Calculated properties

PBE run on 8H-ZnS in P63mc, +3% uniaxial strain along [0001] finished: lowest Γ-point phonon frequency excluding acoustic modes (imaginary reported as negative) = 33.05 cm-1, mean clamped-ion dielectric constant = 5.969, directionally averaged long-wavelength refractive index = 2.443 [experiment: unstrained ZnS (phase not stated): electronic permittivity 5.07 (300 K); unstrained ZnS (zincblende, F-43m): refractive index 2.25 (at 10600 nm)]
SevenNet-l3i5 (machine-learned potential) run on ordered Ge0.5Si0.5O2 in No. 216 finished: lowest Γ-point phonon frequency excluding acoustic modes (imaginary reported as negative) = -123.2 cm-1
PBE run on ordered In0.5Ga1.5O3 in No. 8 finished: lowest Γ-point phonon frequency excluding acoustic modes (imaginary reported as negative) = 68.86 cm-1
PBE+D3(BJ) run on InAlO3 in No. 160, fixed GaAlO3 cell finished: lowest Γ-point phonon frequency excluding acoustic modes (imaginary reported as negative) = 62.17 cm-1
MACE-MPA-0 (machine-learned potential) run on VTe2, sheet finished: lowest Γ-point phonon frequency excluding acoustic modes (imaginary reported as negative) = 92.39 cm-1
PET-OMat-S (machine-learned potential) run on LiMgPdCd in No. 216 finished: lowest Γ-point phonon frequency excluding acoustic modes (imaginary reported as negative) = 123.2 cm-1
EAM (force field) run on L12 CuNi3, at p = 6 GPa finished: lowest Γ-point phonon frequency excluding acoustic modes (imaginary reported as negative) = 215.0 cm-1
AM05 run on WMo in Cmmm, +1.6% uniaxial strain along [001] finished: lowest Γ-point phonon frequency excluding acoustic modes (imaginary reported as negative) = 143.6 cm-1